Within r²SCAN, TiCoOsAl in #216 is found to have a mean electron effective mass of 1.20 m_e.